Computed values

According to r2SCAN with independent particles and HSE06's gap, at long wavelengths, Lu2ZrO5 (space group Cmc21) (gap: HSE06, wavelength: 589, thickness: 500) has a static refractive index in the independent-particle approximation of 1.88 and a zero-frequency birefringence at the independent-particle level of 0.044.